(111) face of germanium capped with hydrogen atoms, reaction BCl3(g) + H* → BCl2* + HCl(g) (exchange with a surface group; the two bonds swap partners) at a surface Ge atom, periodic surface cell, 1.25 nm² by ωB97M-V//r2SCAN+rVV10 with a CCSD(T) cluster correction (remark: not checked against measurements) -> activation barrier (from the adsorbed state) 1.45 eV, transition-state energy (relative to the separated reactants) 1.33 eV, reverse barrier (from the adsorbed products) 1.07 eV, overall barrier (largest rise from any state to a later one, desorption included) 1.45 eV